DFT results

crystal	functional	zero-point renormalization of the band gap at fixed lattice parameters (r2SCAN phonons) [meV]	phonon-induced bandgap shift ΔEg at T = 300 K (r2SCAN phonons, no thermal expansion) [meV]
wurtzite BAs	r²SCAN's harmonic phonons	-95	-127